Calculated properties

YRh2Zn4 [P4_2/mnm], (100) surface plane, 3.7 Å slab by r2SCAN+SOC => E_vac − E_F 4.1 eV
Nb2Ru3Al [P4/mmm], (110) surface, 8.8 Å film by optB86b-vdW => E_vac − E_F 4.6 eV
Ru5Ni2 [R-3m], (11-20) surface plane, 4.0 Å slab by DFT-PBEsol => E_vac − E_F 4.5 eV
CaMgAg5 [I-4m2], (100) surface plane, 10.6 Å slab by DFT-PBEsol => E_vac − E_F 4.1 eV
Pd4Cu5 [I4/mmm], (110) surface plane, 11.3 Å slab by SOGGA => E_vac − E_F 4.8 eV
Sc4Ir3 [R-3m], (0001) surface plane, 14.6 Å slab by DFT-PBEsol => E_vac − E_F 2.9 eV
CrRuIrGa, slab cut parallel to the (110) plane, slab thickness of about 10 Å by DFT-r2SCAN (remark: not the ground state; doubtful) => E_vac − E_F 4.6 eV
Zr4Al [I4/m], (001) surface, 8.5 Å film by optB88-vdW => E_vac − E_F 3.2 eV
WMn2Al [Fm-3m], (110) surface plane, 6.2 Å slab by DFT (LDA) => E_vac − E_F 4.8 eV
Ag6Al [R-3], (11-20) surface plane, 11.3 Å slab by DFT-HSE06 => E_vac − E_F 4.0 eV
HfGe, slab cut parallel to the (001) plane, t ≈ 10 Å, outermost Ge atoms replaced with Ni by DFT-HSE06 => E_vac − E_F 3.9 eV
Y2Zr2N3 [C2/m], (001) surface plane, 11.1 Å slab by GAM => E_vac − E_F 3.5 eV
Sc3Co2Zn [P4/mmm], (101) surface plane, 8.9 Å slab by mBEEF => E_vac − E_F 3.5 eV
Zr2VN2 [C2/m], (110) surface plane, 8.2 Å slab by DFT-r2SCAN => E_vac − E_F 2.9 eV
Zr2MoAu [P4/mmm], (110) surface plane, 9.6 Å slab by WC => E_vac − E_F 4.2 eV
Hf6GaP2 [P-62m], (10-10) surface plane, 18.5 Å slab by SOGGA => E_vac − E_F 3.7 eV
MgZrAl [P-62m], (10-10) surface plane, 6.8 Å slab by DFT-HSE06 => E_vac − E_F 3.9 eV
RuCuO4, slab cut parallel to the (010) plane, ~9 Å thick ({100} of the parent tetragonal lattice) by DFT-HSE06 => E_vac − E_F 6.8 eV
Pd2Au [C2/c], (001) surface plane, 6.9 Å slab by OFR2 => E_vac − E_F 5.4 eV
SrRuNiSi2 [I-4m2], (100) surface plane, 4.0 Å slab by DFT-r2SCAN => E_vac − E_F 4.1 eV
Sc2TeS [R3m], (11-20) surface plane, 7.5 Å slab by DFT-PBEsol => E_vac − E_F 3.5 eV
MnFe2PdNi2 [P4mm], (110) surface plane, 7.4 Å slab by vdW-DF => E_vac − E_F 4.2 eV
Pd8SbSe2 [C2/m], (100) surface, 20.9 Å film by vdW-DF2 => E_vac − E_F 4.9 eV
ScGeTe4 [Cmc21], sheet, 1 layer by SOGGA => E_vac − E_F 4.9 eV